First-principles data

compound	symmetry	theory	remark	electron effective mass m* [m_e]
RbScCdBr6	P312	r²SCAN	doubtful	1.44
K4BaSnSe2Te2	No. 6	PBEsol	-	0.91
FrAgS	No. 63	PBEsol	-	0.33
PdP2S6	No. 53	PBEsol	-	1.31
BaSr2La3N3O3	No. 8	vdW-DF2	doubtful	0.67
PbCdSe2	R3m	rVV10	-	0.12
Ba3Sr3SSe3Te2	No. 8	r²SCAN	doubtful	0.41
KBaSb	No. 129	r²SCAN	-	0.29
ordered Ga0.75Al0.25Sb0.5P0.5	No. 35	MS1	doubtful	0.17
Zn3Al2Te6	No. 146	mTASK	-	0.21
SrCaC2O6	R-3	BLYP	-	0.79
MgPb5ZnTe7	No. 160	r2SCAN+rVV10	-	0.57
ZnFeP2O7	No. 1	WC	doubtful: the gap is so narrow that the bands may be inverted	8.24
MgCu2GeSe4	No. 121	rSCAN	-	0.09
In4Al3P6Bi	Cm	r2SCAN+D3(BJ)-ATM	-	0.11
TiAuGa	No. 216	PBEsol	-	0.69